{"compound": "orthorhombic AgAlIn2", "space_group": "#38", "method": "HSEsol", "calculated band gap [eV]": 0.00}